rutile titanium dioxide (P42/mnm, #136), ion: H, by: interstitial, directions: 1 by a search for hops corrected in HSE06 (with a learned potential, which alone relaxed some or all structures) => HSE06 migration barrier of interstitial H along the lowest-energy path 0.72 eV
warwickite-type MgGaO(BO3), ion: H, by: interstitial, directions: 1 by a search for hops corrected in HSE06 (with a learned potential, which alone relaxed some or all structures) => HSE06 migration barrier of interstitial H along the lowest-energy path 0.06 eV
monoclinic indium tantalate, ion: H, by: interstitial, directions: 1 by a search for hops corrected in HSE06 (with a learned potential, which alone relaxed some or all structures) => HSE06 migration barrier of interstitial H along the lowest-energy path 0.84 eV
CrTiO4 (Cmmm) by a search for hops corrected in HSE06 (with a learned potential, which alone relaxed some or all structures) => HSE06 migration barrier of interstitial H along the lowest-energy path 0.693 eV